Calculations on a surface Al atom (bonded to 9 Al, and to Co of the adsorbate; 0.1 Å above the adsorbate-free surface's top heavy atom) beside the adsorbed product of the step Co(C5H5)(CO)* → Co(C5H5)* + CO* (earlier: CoCp(CO)2 dissociates at its bond to CO) on bare (111)-oriented aluminum surface (adsorbate coverage of 0.91 per nm²) with r2SCAN+rVV10 (remark: the product may have lower forms) yield a lower end of the Al–Al bond-length range of 2.83 Å, a d<sub>max</sub>(Al–Al) of 2.93 Å and an Al–Co(ads) bond length of 2.44 Å.